Computed values

Task: estimate the r²SCAN result for Pr$_{2}$InGe$_{2}$ (praseodymium indium germanide) (space group P4/mbm) (remark: 4f levels left out).
Answer: theoretical energy band gap 0.0 eV

Task: estimate the r²SCAN+rVV10 result for Sc$_{13}$Os$_{3}$Br$_{16}$ (scandium osmium bromide) (space group Pnnm).
Answer: formation energy from the elements -1.5 eV per atom

Task: estimate the r²SCAN result for CeYO2Te (space group I4mm).
Answer: size of the spin moment per cerium atom with spin-orbit interaction included 0.89 μ_B and total spin mag. moment incl. SO coupling 0.99 μB per formula unit

Q: What does r²SCAN+rVV10 shifted to the HSE06 gap give for Se$_{3}$TaTeW (space group Pm)?
A: The refractive index at 589 nm for light polarized nearly perpendicular to the ab plane is 3.05, the n(589 nm) at 5° from the a axis is 3.58 and the refractive index along the b axis at 589 nm is 3.95.

Q: What does r²SCAN+rVV10 give for Br$_{4}$K$_{10}$O$_{3}$ (space group I4/mmm)?
A: The 3p-projected electron count per K site in the occupied bands is 6.0, the potassium 3p band centre (filled states only, valence band top at zero) is -14.08 eV, the 2p-projected electron count per O site in the occupied bands is 5.4, the oxygen 2p band centre (filled states only, valence band top at zero) is -0.52 eV, the 4p-projected electron count per Br site in the occupied bands is 5.7 and the bromine 4p band centre (filled states only, valence band top at zero) is -4.08 eV.

Task: estimate the r²SCAN+rVV10 result for BaSmAgS$_{3}$ (barium samarium silver sulfide) (space group Cmcm).
Answer: conduction-band density-of-states effective mass 0.75 m0, effective density of states at the conduction band edge at 300 K 1.6e+19 per cm³, energy separation between the two lowest conduction bands 0.35 eV, effective mass (holes) 0.86 m0, density-of-states mass m$_{d}$* for holes 0.92 m0 and valence band effective density of states N$_{v}$ at 300 K 2.2e+19 per cm³

Task: estimate the HSE06 result for KBeInF$_{6}$ (potassium beryllium indium fluoride) (space group P2$_{1}$/m).
Answer: theoretical minimum direct energy gap 7.53 eV and theoretical SOC-corrected band gap 7.42 eV

Task: estimate the r²SCAN+rVV10 result for MnTa$_{3}$Te$_{8}$ (manganese tantalum telluride) (space group R3m).
Answer: 5p-projected electron count per Te site in the occupied bands 4.3 and Te 5p-band center vs. E$_{F}$ (occupied states) -2.93 eV

Q: What does r²SCAN+rVV10 give for Fr$_{6}$SnCl$_{8}$ (francium tin chloride) (space group R$\bar{3}$)?
A: The bulk modulus is 17 GPa.

Q: What does r²SCAN+rVV10 give for RbAg$_{2}$TcCl$_{8}$ (rubidium silver technetium chloride) (space group P$\bar{1}$)?
A: The volume per atom is 25 A^3/atom.

Task: estimate the r²SCAN result for the Mg-W-Ir compound MgW$_{2}$Ir$_{3}$ (space group P4/mmm).
Answer: DOS(E$_{F}$) (with SOC) 0.52 per eV per atom and E$_{coh}$ (SOC) 6.34 eV per atom

Q: What does r²SCAN give for the Y-Ni-Al compound YNiAl$_{5}$ (space group P4/mmm)?
A: The avg. Bader charge (Y) is 1.27 e, the avg. Bader charge (Ni) is -3.46 e and the avg. Bader charge (Al) is 0.44 e.

Task: estimate the r²SCAN+U result for K$_{2}$VF$_{5}$ (potassium vanadium fluoride) (space group Immm).
Answer: 3p-projected electron count per K site in the occupied bands 6.0, potassium 3p band centre (filled states only, valence band top at zero) -12.63 eV, 3d-projected electron count per V site in the occupied bands 2.9, vanadium 3d band centre (filled states only, valence band top at zero) -2.29 eV, 2p-projected electron count per F site in the occupied bands 5.7 and fluorine 2p band centre (filled states only, valence band top at zero) -4.53 eV

Task: estimate the r²SCAN+rVV10 result for Rb$_{5}$LaO$_{4}$ (rubidium lanthanum oxide) (space group Pmmn).
Answer: 2p-projected electron count per O site in the occupied bands 5.1 and oxygen 2p band centre (filled states only, valence band top at zero) -0.86 eV

Q: What does r²SCAN+rVV10 give for ErISe (space group Pmmn) (remark: 4f levels left out)?
A: The rate of change of the band gap with pressure is -155 meV/GPa, the theoretical dE_g/d ln V is 2.32 eV, the theoretical derivative of the smallest direct gap with respect to ln V is 2.32 eV and the bulk modulus (K) is 14.9 GPa.

Task: estimate the r²SCAN result for the Sr-Ca-Al compound SrCaAl$_{4}$ (space group F$\bar{4}$3m).
Answer: formation energy from the elements -0.3 eV per atom

Q: What does r²SCAN+rVV10 give for La4P2Te (space group R-3m)?
A: The plasma frequency is 2.73 eV, the Fermi-surface rms average of v$_{F}$ is 4.50 ×10⁵ m/s, the ρ·λ is 30.3 ×10⁻¹⁶ Ω m², the lowest Drude plasma frequency is 1.81 eV, the largest intraband plasma frequency is 3.09 eV and the product of bulk resistivity and mean free path (ρ$_{0λ}$) along the optimal axis is 23.8 ×10⁻¹⁶ Ω m².

Task: estimate the r²SCAN result for the La-Mg-Ag compound LaMg$_{6}$Ag$_{2}$ (space group P4/mmm).
Answer: Im ε$_{inter}$ at ħω = 3 eV 4.9 and Im ε$_{inter}$ at ħω = 5 eV 1.8

Q: What does r²SCAN give for Na2BiIO6 (space group P21/c)?
A: The 2p-projected electron count per O site in the occupied bands is 5.0 and the oxygen 2p band centre (filled states only, valence band top at zero) is -2.56 eV.

Task: estimate the r²SCAN result for the Sr-Ag-Al compound SrAg$_{2}$Al (space group Pnma).
Answer: Im ε$_{inter}$ at ħω = 0.5 eV 42, Im ε$_{inter}$ at ħω = 0.75 eV 42, Im ε$_{inter}$ at ħω = 1 eV 49, Im ε$_{inter}$ at ħω = 1.25 eV 34, Im ε$_{inter}$ at ħω = 1.5 eV 30 and Im ε$_{inter}$ at ħω = 2 eV 20

Q: What does r²SCAN+rVV10 give for AsBi$_{2}$SeY$_{4}$ (space group P2/m) (remark: metallic, and in good metals electrons carry most of the heat)?
A: The B/G is 1.57, the longitudinal sound velocity is 4.33 km s⁻¹, the v$_{t}$ is 2.54 km s⁻¹, the average sound speed v$_{avg}$ is 2.82 km s⁻¹, the Debye temperature is 278 K and the κ$_{L}$,min is 0.58 W/m·K.

Task: estimate the r²SCAN result for Gd$_{3}$TaO$_{7}$ (gadolinium tantalum oxide) (space group Pnma).
Answer: theoretical derivative of the smallest direct gap with respect to ln V 0.80 eV, fractional change in magnetic moment per fractional change in volume 0.02 and bulk modulus (K) 129 GPa

Q: What does r²SCAN give for Sr$_{2}$AgZnF$_{8}$ (strontium silver zinc fluoride) (space group P$\bar{1}$)?
A: The modulus of elasticity in shear is 26.4 GPa, the elastic modulus is 67.5 GPa, the Poisson's ratio σ is 0.28, the ρ$_{calc}$ is 4.64 g/cm^3, the bulk modulus (K) is 48.5 GPa and the universal anisotropy index (5G_V/G$_{R}$ + K$_{V}$/K$_{R}$ − 6) is 0.68.

Q: What does r²SCAN give for YHfGe (yttrium hafnium germanide) (space group I4/mmm)?
A: The Im ε$_{inter}$ at ħω = 0.5 eV is 34, the Im ε$_{inter}$ at ħω = 0.75 eV is 23, the Im ε$_{inter}$ at ħω = 1 eV is 16, the Im ε$_{inter}$ at ħω = 1.25 eV is 15, the Im ε$_{inter}$ at ħω = 1.5 eV is 16 and the Im ε$_{inter}$ at ħω = 2 eV is 15.

Task: estimate the r²SCAN result for CrRh4Pt (space group Pmmm).
Answer: net spin moment 0.0 μ_B/atom

Task: estimate the r²SCAN result for Y5InGe2 (space group I4/mcm).
Answer: volume per atom 27 A^3/atom

Task: estimate the r²SCAN result for ScPd2Au (space group Pmmn).
Answer: perceptual lightness L* 74, colour parameter a* 1, b* (CIELAB color) -2 and CIELAB chroma C* 2

Task: estimate the r²SCAN+rVV10 result for AuIrTe$_{2}$ (gold iridium telluride) (space group R$\bar{3}$m).
Answer: splitting of the top two valence bands 0.00 eV

Task: estimate the r²SCAN result for the Ba-Zn-Al compound Ba$_{2}$Zn$_{15}$Al$_{2}$ (space group R$\bar{3}$m).
Answer: plasma frequency 3.45 eV, Fermi-surface rms average of v$_{F}$ 6.66 ×10⁵ m/s, ρ·λ 30.0 ×10⁻¹⁶ Ω m², lowest Drude plasma frequency 3.23 eV, largest intraband plasma frequency 3.84 eV and product of bulk resistivity and mean free path (ρ$_{0λ}$) along the optimal axis 24.2 ×10⁻¹⁶ Ω m²

Task: estimate the r²SCAN result for the Y-Rh-In compound YRhIn$_{4}$ (space group Cmcm).
Answer: 4d-projected electron count per Y site in the occupied bands 2.0, Y 4d-band center vs. E$_{F}$ (occupied states) -2.18 eV, 4d-projected electron count per Rh site in the occupied bands 8.5, Rh 4d-band center vs. E$_{F}$ (occupied states) -2.38 eV, 5s-projected electron count per In site in the occupied bands 1.1 and In 5s-band center vs. E$_{F}$ (occupied states) -5.79 eV

Task: estimate the r²SCAN result for YNi2Zn10 (space group Fmmm).
Answer: Y-4d N(E$_{F}$) per eV per Y atom 1.12, Ni-3d N(E$_{F}$) per eV per Ni atom 0.61 and Zn-3d N(E$_{F}$) per eV per Zn atom 0.010

Q: What does r²SCAN with spin–orbit coupling give for Ag$_{2}$HgS$_{2}$Se$_{2}$Si (space group Fmm2)?
A: The r2SCAN+SOC band gap is 0.45 eV.